compound; space group; system; functional; remark; result
Pd6ZnIn5; C2/m; -; r²SCAN; -; density of states within about 0.4 eV of the Fermi energy 0.330 states/eV per atom
CuZnAs; F-43m; (110) surface, thickness t = 10.1 Å; r²SCAN; -; E_vac − EF 4.85 eV
Rb2LiAlH6; Fm-3m; (110) surface, thickness t = 8.4 Å; HISS; doubtful: it includes the strain energy of another functional's geometry; γ_surf 0.37 J m⁻²
ScInS3; P21/m; sheet, 1 layer; rVV10; -; ionization energy 6.58 eV